## protonolysis reaction MoO(OH)Cl3(g) + H2O(g) → MoO(OH)2Cl2(g) + HCl(g)
ωB97X-D3(BJ) results
length of the reacting Mo–Cl bond in the first reactant: 2.29 angstrom
Mayer's bond order for the reacting molybdenum-chlorine bond in the first-listed reactant: 1.02
Hirshfeld charge of Mo in the first reactant: 0.88 e
r(H-O) for the reacting bond of reactant 2: 0.96 angstrom
Mayer's bond order for the reacting hydrogen-oxygen bond in the second-listed reactant: 1.00

## antipolar orthorhombic (Pbca) HfO2 with Sc on 6.25% of the cation sites and compensating vacancies on 1.56% of the O sites, clamped to the polar phase's (111) plane at +3% biaxial strain, in its own lowest orientation, one quasi-random Hf30Sc2O63 cell
r2SCAN+rVV10 results
remark: not checked against measurements
relative energy with respect to the ferroelectric Pca2_1 film: 7.9 meV per formula unit